Compound	Case	Theory	Remark	Segregation energy from a substitutional site in bulk Ir (negative if bound) (most stable site) [eV]
thorium at the Σ3 (112)[1$\bar{1}$0] symmetric tilt grain boundary in fcc iridium	solute coverage of one atom per 0.72 nm²	RPBE	the same calculation in r2SCAN missed its lab check	-1.73